Simulation summary

Mn7(PO4)6 in P-1 | r2SCAN+U | average Mn Bader charge 1.80 e | average P Bader charge 3.89 e | average O Bader charge -1.50 e